DFT results

| crystal | case | theory | remark | favored charge state with the Fermi energy at the 4H-SiC VBM [e] | equilibrium charge state at E$_{F}$ = E$_{C}$ in 4H-SiC [e] |
|---|---|---|---|---|---|
| vacancy on the Si site near the SiO$_{2}$-on-4H-SiC(1-100) interface | on the 4H-SiC side, 3.7 Å from interface 1, site with 4 C nearest neighbors | TASK | one site in one model; shallow levels aren't counted; the defect moves or rebonds away from this site | 2 | -3 |